HSE06 + one-dimensional multiphonon theory predicts that an indium–gallium defect pair (InGe–GaGe) in diamond-cubic Ge (net spin 0 μB at charge 0 and 1 μB at charge -1) (remark: the pair isn't bound at some charges; from an extrapolated curve; other routes probably dominate; such values missed their lab check badly, and real capture can be far faster) has a direct multiphonon electron capture cross-section at 300 K, charge state 0 of 1.4e-18 cm², a direct multiphonon electron capture cross-section at 150 K, charge state 0 of 6.3e-21 cm², a direct multiphonon electron capture cross-section at 450 K, charge state 0 of 1.4e-17 cm², an electron trapping coefficient at 300 K via direct multiphonon emission, trap charge state 0 prior to capture of 3.5e-11 cm³/s and a local Arrhenius activation energy of the electron-capture cross-section σn at about 300 K, trap charge 0 before capture of 0.17 eV. r2SCAN predicts that an O atom (bonded to 2 In and 1 Zn; 3.92 Å from the defect) at an O vacancy (charge +2; the missing O was bonded to 3 In and 1 Zn; nearest metals In at 2.2 Å, Zn at 2.2 Å, In at 2.5 Å, In at 2.5 Å and Zn at 3.2 Å) in indium zinc oxide (amorphous, 1 In per 2 Zn) (remark: not checked against measurements; a learned potential made the glass; includes a lasting rearrangement of the glass; without the cell's charged background, about 0.2 eV higher per unit of positive charge; with the core hole its sign may differ) has an initial-state O 1s binding energy relative to the average for oxygen in the defect-free film of -0.89 eV and a change in the atom's initial-state O 1s binding energy on introducing the defect of 0.17 eV. HSE06 on r2SCAN geometries gives an O atom (bonded to 1 In, 2 Ga and 1 Zn; to 1 In and 2 Ga without the defect; 3.36 Å from the defect) at an O vacancy (charge +2; the missing O was bonded to 3 Ga; nearest metals Ga at 1.9 Å, Ga at 2.1 Å, Ga at 2.4 Å, Ga at 3.3 Å and Ga at 3.3 Å) in In-Ga-Zn oxide (amorphous, 1:3:2 metal atomic ratio) (remark: such values missed their lab check; a learned potential made the glass; includes a lasting rearrangement of the glass) a ¹⁷O NMR quadrupolar coupling parameter C_Q of 2.33 MHz. LAK on r2SCAN geometries gives an O atom (bonded to 3 In at 2.05 to 2.21 Å) in indium zinc oxide (amorphous, 5 In per 1 Zn) (defect-free, quenched sample 7) (remark: such values missed their lab check; a learned potential made the glass) a ¹⁷O NMR quadrupolar coupling parameter C_Q of 3.06 MHz. RPBE on rescaled r2SCAN geometries predicts that a helium interstitial defect (He_i) in cubic Ni3Si (Pm-3m) (under 1 bar of He, if no compound forms) (remark: not checked against measurements) has a base-10 logarithm of the solid solubility of helium at 100 °C in atoms per matrix atom of -74.7, a base-10 logarithm of the solid solubility of helium at 400 °C in atoms per matrix atom of -44.1 and a base-10 logarithm of the solid solubility of helium at 800 °C in atoms per matrix atom of -29.9. PBEsol ΔSCF on r2SCAN geometries gives a copper–lanthanum defect pair (Cu_i–La_Hf) in baddeleyite-type HfO2 (charge 0, atom: O with 1 Cu at 1.96 Å, 2 Hf at 2.11 to 2.12 Å and 1 La at 2.44 Å, 2.0 Å from the defect) (remark: such values missed their lab check) an O 1s XPS chemical shift vs. the equivalent site in the defect-free crystal of 0.10 eV and an O 1s BE shift referenced to the mean over O sites in the pristine host of -0.14 eV. HSE06 on r2SCAN geometries predicts that an In atom (bonded to 5 O; 3.28 Å from the defect) at an O vacancy holding one H (charge -1; as H on metal; the missing O was bonded to 3 In; nearest metals In at 1.7 Å, In at 1.7 Å, In at 2.2 Å, Zn at 3.1 Å and Zn at 3.3 Å) in InGaZnO4 in a low-density amorphous state at 4.75 g/cm³ (remark: such values missed their lab check, which had only other elements; a learned potential made the glass; it may ionize in a larger cell; metals trap two of the electrons, and in HSE06 such forms are almost never as stable as charge +1) has a ¹¹⁵In NQCC (C_Q) of -195 MHz. PBEsol on HSE06 geometries gives a vacancy–scandium defect pair (VN–ScGa) in wurtzite GaN (P6_3mc) (charge -1, spin 1, about Cs symmetry, nucleus: Ga with 3 N at 1.99 to 2.01 Å, 2.89 Å from the atom with the most spin, mean of 2 alike) (remark: the ground state is unsure; the isotropic part lacks core polarization) an isotropic hf interaction constant a of ⁶⁹Ga of 685 MHz and a dipolar hyperfine coupling T(⁶⁹Ga) (A∥ = A_iso + 2T) of 21.0 MHz. PBEsol ΔSCF on r2SCAN+rVV10 geometries gives an N atom (in a molecule with no bond to the surface; bonded to 2 H and N; accepting an H bond from O) of intact adsorbed N2H4 on α-cristobalite SiO2 (101) with a trimethylsiloxy grafting density of 2.4 nm⁻² and a surface OH density of 2.4 nm⁻² (coverage 0.61 per nm²) (remark: not checked against measurements; one of several forms of this termination) a N 1s core-electron binding energy shift (ΔCEBE) relative to N bound to 2 H and N in an isolated N2H4 molecule of -1.03 eV. r2SCAN+rVV10 predicts that the ligand transfer F* + SiHCl(CH3)2 → Cl* + SiHF(CH3)2, which hands Cl to a top Cd atom (originally bonded to 7 F) on CdF2(111) (1.50 nm² cell) (remark: not checked against measurements) has a reactant adsorption energy before reaction (negative means binding) of -0.57 eV, a ΔE (separated reactants → separated products) of -1.16 eV, a reaction energy from the separated reactants to the adsorbed products, before desorption of -1.63 eV and an energy change on desorption of the gaseous product of 0.47 eV. harmonic transition-state theory on r2SCAN+rVV10//rev-vdW-DF2 predicts that the reaction Ir(EtCp)(CO)2* → Ir(EtCp)(CO)* + CO* on Ir(111) precovered with 5.6 NH per nm² (1.61 nm² cell) (remark: the same calculation in rev-vdW-DF2 missed its lab check on clean surfaces' barriers; the layer has a lower arrangement that the search missed; the barrier may be too high, as the path starts above the reactants' lowest state; the layer rearranges into a higher form than its reference, and a lower one may exist; the search may have missed a lower arrangement of the layer; may be too fast, as any rise to the separated fragments isn't counted) has a base-10 logarithm of the reaction probability per incident gas molecule at 300 °C, if not blocked by the layer of 0.0. harmonic transition-state theory on optB88-vdW//rev-vdW-DF2 gives MoO2I2(a) → MoO2I(a) + I(a) on the Mo(321) surface with a preadsorbed oxygen density of 10.8 atoms/nm² (1.11 nm² cell) (remark: the same calculation in rev-vdW-DF2 missed its lab check on clean surfaces' barriers; the layer rearranges into a higher form than its reference, and a lower one may exist; may be too fast, as any rise to the separated fragments isn't counted) a base-10 logarithm of the reaction probability per incident gas molecule at 300 °C, if not blocked by the layer of 0.0.